First-principles data

## Ti(CH3)Cl3* dissociation to Ti(CH2)Cl3* + H* over Ti-precovered (17.6 nm⁻²), Si-terminated C54-TiSi2(111), 1.36 nm² cell
harmonic transition-state theory on optB88-vdW//rev-vdW-DF2 results
remark: the same calculation in rev-vdW-DF2 missed its lab check on clean surfaces' barriers; the program warned about an electronic state; may be too fast, as any rise to the separated fragments isn't counted
log10 of the reactive sticking probability at 300 °C: 0.0

## *CH3OH → *CH3O + *H on Mo(321) predosed with bromine to 6.3 atoms nm⁻², 1.11 nm² cell
harmonic transition-state theory on r2SCAN+rVV10//rev-vdW-DF2 results
remark: the same calculation in rev-vdW-DF2 missed its lab check on clean surfaces' barriers; any barrier to entering the layer is left out
log10 of the probability of reaction per impinging gas molecule at 300 °C, provided the layer does not block it: 0.0

## CH3CH2I* dissociating to CH2CH2I* + H* on Ru(0001) at 3.1 Me-amd/nm², 1.59 nm² cell, Me-amd: N,N'-dimethylacetamidinate
harmonic transition-state theory on optB88-vdW//rev-vdW-DF2 results
remark: the same calculation in rev-vdW-DF2 missed its lab check on clean surfaces' barriers; any barrier to entering the layer is left out; only an estimate, as no saddle converged; may be too fast, as any rise to the separated fragments isn't counted; a reactant or product has no intact minimum; further bonds break past the saddle
log10 of the probability of reaction per impinging gas molecule at 300 °C, provided the layer does not block it: -4.9

## the reaction NiCp(NO)* → Ni(Cp)* + NO* on Ni-terminated δ-Ni2Si(100) (axes b < a < c) precovered with 13.4 Si per nm², 1.05 nm² cell
harmonic transition-state theory on optB88-vdW//rev-vdW-DF2 results
remark: the same calculation in rev-vdW-DF2 missed its lab check on clean surfaces' barriers; may be too fast, as any rise to the separated fragments isn't counted
log10 of the reactive sticking probability at 300 °C: 0.0

## step RuCl2(CO)3* → RuCl(CO)3* + Cl* on Cl-precovered CsCl-type RuSi(110) (Ru/Si termination, 5.1 Cl nm⁻²), 0.97 nm² cell
harmonic transition-state theory on optB88-vdW//rev-vdW-DF2 results
remark: the same calculation in rev-vdW-DF2 missed its lab check on clean surfaces' barriers; the surface itself rearranges; the layer rearranges into a higher form than its reference, and a lower one may exist; may be too fast, as any rise to the separated fragments isn't counted
log10 of the probability of reaction per impinging gas molecule at 300 °C, provided the layer does not block it: 0.0

## dissociation of TaCl5* into TaCl4* and Cl* on the Si-terminated TaSi2(10-12) surface precovered with 11.8 Si atoms/nm², 1.53 nm² cell
harmonic transition-state theory on rev-vdW-DF2 results
remark: this method missed its lab check on clean surfaces' barriers; may be too fast, as any rise to the separated fragments isn't counted
log10 of the reactive sticking probability at 300 °C: 0.0

## reaction RhCp(CO)2* → Rh(cyclo[CCHCHCHCH])(CO)2* + H* on Rh(211) precovered with 7.9 O per nm², 1.78 nm² cell
harmonic transition-state theory on r2SCAN+rVV10//rev-vdW-DF2 results
remark: the same calculation in rev-vdW-DF2 missed its lab check on clean surfaces' barriers; the layer rearranges into a higher form than its reference, and a lower one may exist; the slab's lower magnetic state isn't used; may be too fast, as any rise to the separated fragments isn't counted
log10 of the probability of reaction per impinging gas molecule at 300 °C, provided the layer does not block it: 0.0

## the reaction MoBr4* → MoBr3* + Br* on Si-terminated tetragonal MoSi2(112) precovered with 6.5 Br per nm², 1.24 nm² cell
harmonic transition-state theory on r2SCAN+rVV10//rev-vdW-DF2 results
remark: the same calculation in rev-vdW-DF2 missed its lab check on clean surfaces' barriers; the layer has a lower arrangement that the search missed; the saddle has no imaginary mode on a rigid slab; the surface itself rearranges; the layer rearranges into a higher form than its reference, and a lower one may exist; getting through the layer probably has a higher barrier; may be too fast, as any rise to the separated fragments isn't counted
log10 of the probability of reaction per impinging gas molecule at 300 °C, provided the layer does not block it: -20.6

## reaction Ni(dmap)2* → Ni(CH3N(CH3)CH2C(CH3)O)(dmap)* + H* on Ni/Si-terminated NiSi(111) precovered with 3.9 I per nm², 1.54 nm² cell, dmap: 1-dimethylamino-2-propoxide
harmonic transition-state theory on rev-vdW-DF2 results
remark: this method missed its lab check on clean surfaces' barriers; the saddle has no imaginary mode on a rigid slab; any barrier to entering the layer is left out; may be too fast, as any rise to the separated fragments isn't counted
log10 of the probability of reaction per impinging gas molecule at 300 °C, provided the layer does not block it: 0.0

## SiHCl3* → SiCl3* + H* step on Si-terminated t-WSi2(112) at a CO precoverage of 9.6 nm⁻², 1.24 nm² cell
harmonic transition-state theory on rev-vdW-DF2 results
remark: this method missed its lab check on clean surfaces' barriers; the layer has a lower arrangement that the search missed; the barrier may be far too high, as the path may not begin at the reactant's lowest pose; the saddle has no imaginary mode on a rigid slab; a structure isn't fully relaxed; the surface itself rearranges; counts from the reactant's rearranged layer; the top may be too high, as its layer is in a higher form than the reactant's; the search may have missed a lower arrangement of the layer; may include a further rebuilding of the surface; the layer is metastable; the saddle is mainly another motion than the bond's breaking; may be too fast, as any rise to the separated fragments isn't counted
log10 of the probability of reaction per impinging gas molecule at 300 °C, provided the layer does not block it: -14.1

## decomposition of surface-bound N2H4 to surface-bound NH2NH and H on Ir(111) with 7.8 coadsorbed CO per nm², 1.03 nm² cell
harmonic transition-state theory on r2SCAN+rVV10//rev-vdW-DF2 results
remark: the same calculation in rev-vdW-DF2 missed its lab check on clean surfaces' barriers; the layer rearranges into a higher form than its reference, and a lower one may exist; any barrier to entering the layer is left out
log10 of the probability of reaction per impinging gas molecule at 300 °C, provided the layer does not block it: 0.0

## decomposition of Si3H8* to SiH3SiH2* + SiH3* on Cl-covered Co/Si-terminated CoSi(100) at 8.5 Cl/nm², 1.17 nm² cell
harmonic transition-state theory on RPBE//rev-vdW-DF2 results
remark: the surface itself rearranges; no saddle, and the path may rise further
log10 of the probability of reaction per impinging gas molecule at 300 °C, provided the layer does not block it: -36.2

## reaction TiF4* → TiF3* + F* on Al-terminated γ-TiAl(110) precovered with 3.7 CH3CH(CH2)CH3 per nm², 1.37 nm² cell
harmonic transition-state theory on RPBE//rev-vdW-DF2 results
remark: the surface itself rearranges; may include a further rebuilding of the surface; any barrier to entering the layer is left out; may be too fast, as any rise to the separated fragments isn't counted
log10 of the probability of reaction per impinging gas molecule at 300 °C, provided the layer does not block it: -13.3

## the reaction Rh(CH2CHCH2)(CO)2* → Rh(CO)2* + CH2CHCH2* on Si-terminated MnP-type RhSi(011) (axes b < a < c) precovered with 20.2 Rh per nm², 1.58 nm² cell
harmonic transition-state theory on r2SCAN+rVV10//rev-vdW-DF2 results
remark: the same calculation in rev-vdW-DF2 missed its lab check on clean surfaces' barriers; the surface itself rearranges; may be too fast, as any rise to the separated fragments isn't counted
log10 of the reactive sticking probability at 300 °C: 0.0

## reaction SiH3Cl* → SiH2Cl* + H* on Si-terminated CoSi2(111) precovered with 2.7 Me-amd per nm², 1.49 nm² cell, Me-amd: N,N'-dimethylacetamidinate
harmonic transition-state theory on RPBE//rev-vdW-DF2 results
remark: the layer has a lower arrangement that the search missed; any barrier to entering the layer is left out; DFT didn't follow the whole path
log10 of the probability of reaction per impinging gas molecule at 300 °C, provided the layer does not block it: -9.2

## the reaction Ti(CH3)Cl3* → Ti(CH2)Cl3* + H* on Al-terminated Al3Ti(110) precovered with 10.0 Cl per nm², 1.4 nm² cell
harmonic transition-state theory on rev-vdW-DF2 results
remark: this method missed its lab check on clean surfaces' barriers; the layer has a lower arrangement that the search missed; the surface itself rearranges; the layer rearranges into a higher form than its reference, and a lower one may exist; may include a further rebuilding of the surface; a lower path may have been missed; may be too fast, as any rise to the separated fragments isn't counted
log10 of the probability of reaction per impinging gas molecule at 300 °C, provided the layer does not block it: -20.4